Compound, Case, Functional, Remark, "Transition-state energy relative to that on the clean surface, both referenced to the gas phase [eV]"
reaction RhCp(CO)2* → Rh(CO)2* + (Cp)* on Rh(211) precovered with 1.7 (Cp) per nm², 1.78 nm² cell, rev-vdW-DF2, "this method missed its lab check on clean surfaces' barriers; the layer rearranges into a higher form than its reference, and a lower one may exist; the search may have missed a lower arrangement of the layer; the clean surface's value is doubtful", 0.80
decomposition of (CH3)3CNH2* to (CH3)3CNH* + H* over Mo(110) in the presence of coadsorbed cyclopentadienyl (Cp) at 2.3 nm⁻², 1.75 nm² cell, rev-vdW-DF2, this method missed its lab check on clean surfaces' barriers; the clean surface's cell may differ in width, 0.34
the reaction CH3CH2OH* → CH2CH2OH* + H* on Ru(0001) precovered with 1.3 cod per nm², "1.59 nm² cell, cod: 1,5-cyclooctadiene", rev-vdW-DF2, this method missed its lab check on clean surfaces' barriers; it binds differently on the clean surface; the clean surface's cell may differ in width, 0.22
reaction Ir(MeCp)(cod)* + O* → Ir(cyclo[C(CH2)CHCHCHCH])(cod)* + OH* on Ir(211) precovered with 7.7 O per nm², "1.82 nm² cell, cod: 1,5-cyclooctadiene", RPBE//rev-vdW-DF2, it binds differently on the clean surface; the clean surface's cell may differ in width, 1.37